Calculated properties

Compound; Symmetry; Functional; Result
triclinic Zn4SeS3F4; P1; DFT (PBEsol); "min. optical phonon freq. at Γ (imag. as negative) 34.11 cm⁻¹; mean clamped-ion dielectric constant 3.607; direction-averaged n(0) 1.899"
monoclinic ordered MgS0.5Se0.25Te0.25; Cm; DFT (PBEsol); min. optical phonon freq. at Γ (imag. as negative) 84.21 cm⁻¹